Calculated properties

Q: What does HSE06 hybrid DFT give for Sr2CN2F2 (space group P-3m1) (-0.5% [1-100] uniaxial strain)?
A: The computed Eg is 4.98 eV.